HSE06 predicts that an O atom (bonded to 3 Al at 1.75 to 1.99 Å; 2.7 Å from the defect's centre; 1.3 Å into the amorphous Al2O3 from the interface) at an O vacancy with added H (charge +1; 0.9 Å into the amorphous Al2O3 from the interface) in a stack of amorphous Al2O3 on β-Ga2O3(-201) (remark: one small model of the interface; the glass has partly ordered) has a ground-state IAO charge of O of -0.89 e.